First-principles data

Formula & Case & Functional & Remark & Transition level above valence band of In0.5Ga0.5As (0/-1) [eV] \\
\hline
interstitial O near the interface of Al2O3 on cation-terminated In0.5Ga0.5As(001) & 0.7 Å into the In0.5Ga0.5As from interface 2, the lower cation-terminated (001) face of In0.5Ga0.5As against Al2O3, bonded to 1 Al + 1 Ga + 1 In at charge 0, bonded to 1 Al + 1 Ga at charge -2 & HISS & one site in one model; one charge is only metastable; the defect moves or rebonds away from this site; the same calculation in HSE06 missed its lab check & 1.50 \\